Calculated properties

HSE run on (110) K₂PtBr₄ surface (No. 123), terminated by a half layer of K, with Br beneath, from the bulk band edges finished: ionization potential (IP) = 5.3 eV
r²SCAN run on (100) chalcopyrite CaGeN₂ surface, N-terminated, with a half layer of N and Ca₂Ge₂ beneath, from the bulk band edges finished: ionization potential (IP) = 4.9 eV
r2SCAN+rVV10 run on (131̄) AgBS₂ surface (No. 15), S-terminated, with B beneath, from the bulk band edges finished: ionization potential (IP) = 5.3 eV
HSE run on (010) AgPtF₅ surface (No. 15), terminated by 2 F, with Ag beneath, from the bulk band edges finished: ionization potential (IP) = 8.2 eV
HSE run on La2ScRhO6 (P21/c), (010) surface, ending in 2 O over La, from the bulk band edges finished: ionization potential (IP) = 5.6 eV
r²SCAN run on moganite (SiO2) (C2/c), (001) surface, ending in O over Si, from the bulk band edges finished: ionization potential (IP) = 9.7 eV [experiment: SiO2 (amorphous): ionisation energy 9.4 eV]
r²SCAN run on (011̄2) calcite-type ScBO₃ surface (No. 167), terminated by a half layer of BO, with O beneath, from the bulk band edges finished: ionization potential (IP) = 8.3 eV
r2SCAN+rVV10 run on (110) Ag₃VSe₂S₂ surface (No. 35), terminated by a half layer of Ag, with Se beneath, from the bulk band edges finished: ionization potential (IP) = 4.3 eV
r2SCAN+rVV10 run on (010) C₁₄H₂₈Cu₂O₂₀ surface (No. 2), terminated by HO (out of H₂O), with H (out of H₂O) and H beneath, from the bulk band edges finished: ionization potential (IP) = 5.7 eV
r2SCAN+U+rVV10 run on (010) In₂CrTiF₈ surface (No. 2), terminated by a half layer of In, with 2 F beneath, from the bulk band edges finished: ionization potential (IP) = 4.7 eV
HSE run on (110) CuAlGeSe₄ surface (No. 82), terminated by a half layer of AlSe₂, with Se beneath, from the bulk band edges finished: ionization potential (IP) = 6.2 eV
HSE run on (100) K₂Mo₂O₇ surface (No. 2), O-terminated, with O beneath, from the bulk band edges finished: ionization potential (IP) = 8.0 eV
r²SCAN run on (110) CuCd₂InS₄ surface (No. 121), CuInS₂-terminated, with S beneath, from the bulk band edges finished: ionization potential (IP) = 5.4 eV
HSE run on Bi(TeO3)I (P21/c), (210) surface, ending in TeO (out of BiTeO2) over half a plane of O, Te, half a plane of I, O, half a plane of O, half a plane of I, half a plane of O, BiO (out of BiTeO2) and Bi, from the bulk band edges finished: ionization potential (IP) = 6.4 eV
r²SCAN run on (112̄0) Sr₄Zn₃F₁₄ surface (No. 189), terminated by 2 F, with 2 F and Sr₄F₂ beneath, from the bulk band edges finished: ionization potential (IP) = 7.6 eV
HSE run on (001) Ba₈Al₁₀O₅(BO₃)₁₂ surface (No. 2), terminated by 2 Ba, with O₆B beneath, from the bulk band edges finished: ionization potential (IP) = 5.5 eV
HSE run on Cu2B2SeS3 (C2), (30-1) surface, ending in S over Cu, from the bulk band edges finished: ionization potential (IP) = 5.8 eV
r2SCAN+U run on (102) Co₂V₂O₅(SeO₃)₂ surface (No. 11), O-terminated, with O, 3 O, O₄Se, Co₂V₂O₂ and Se beneath, from the bulk band edges finished: ionization potential (IP) = 6.7 eV
r²SCAN run on (011̄2) WTeO₆ surface (No. 148), terminated by a half layer of O, with 2 O and WTe beneath, from the bulk band edges finished: ionization potential (IP) = 8.7 eV
HSE run on SrGaGeH (P3m1), (01-11) surface, ending in Ga over Sr, from the bulk band edges finished: ionization potential (IP) = 4.0 eV
r2SCAN+rVV10 run on (101̄1) Mg₃BiSb surface (No. 156), Mg-terminated, with Bi beneath, from the bulk band edges finished: ionization potential (IP) = 3.7 eV
HSE run on Ba2SrO3 (Fddd), (102) surface, ending in BaSrO2 over Ba2O2, from the bulk band edges finished: ionization potential (IP) = 3.9 eV
HSE run on (100) YCu₇O₁₂ surface (No. 204), terminated by 2 O, with 2 O and 4 Cu beneath, from the bulk band edges finished: ionization potential (IP) = 7.2 eV
HSE run on LaCO (C2/m), (010) surface, ending in LaCO over LaCO, from the bulk band edges finished: ionization potential (IP) = 5.7 eV
r2SCAN+rVV10 run on (112̄0) HgCdTe₂ surface (No. 160), HgCdTe₂-terminated, with HgCdTe₂ beneath, from the bulk band edges finished: ionization potential (IP) = 5.2 eV
HSE run on CrOF (Pmmn), (001) surface, ending in F over Cr, from the bulk band edges finished: ionization potential (IP) = 8.4 eV
r²SCAN run on (011̄2) Ba₂LaSbO₆ surface (No. 148), terminated by 2 O, with LaSb beneath, from the bulk band edges finished: ionization potential (IP) = 5.2 eV
HSE run on (110) weberite-type La₃TaO₇ surface (No. 63), terminated by a half layer of O, with O beneath, from the bulk band edges finished: ionization potential (IP) = 6.3 eV
r2SCAN+rVV10 run on (001) FeTe surface (No. 67), Te-terminated, with 2 Fe beneath, from the bulk band edges finished: ionization potential (IP) = 4.6 eV
HSE run on (001) K₂Y₄Cu₄Se₉ surface (No. 12), Se-terminated, with Y beneath, from the bulk band edges finished: ionization potential (IP) = 5.5 eV
r²SCAN run on CaBiO(PO4) (P-1), (001) surface, ending in O over Bi, from the bulk band edges finished: ionization potential (IP) = 6.0 eV
r²SCAN run on (101) orthorhombic SrGe₂ surface, Ge-terminated, with 3 Ge beneath, from the bulk band edges finished: ionization potential (IP) = 4.0 eV